LAK ΔSCF on r2SCAN geometries gives an O atom (bonded to 2 Hf at 2.01 to 2.10 Å and 1 Ta at 2.38 Å; 1.8 Å from the defect's centre; 2.2 Å into the amorphous HfO2 from the electrode's outer plane) at an O vacancy (3.8 Å into the amorphous HfO2 from the electrode's outer plane) in a stack of sandwich of non-crystalline HfO2 between TaN(001) slabs (oxygen content raised by 4.8 atoms per nm²) (remark: atoms' shifts narrowly missed their lab check; one small model of the interface; the stack has a lower, rebuilt form; the shift's zero is unsure by a few tenths of an eV) an O 1s binding energy minus its average over sites 3 to 5.5 Å from the metal in amorphous HfO2 without the defect of 0.04 eV.

RPBE predicts that Rh (space group Fm-3m) (in shear on (110) along [001], other stresses relaxed) (remark: past the first instability in r2SCAN) has a shear force per unit deformed area at 31.5% shear strain of 27.5 GPa.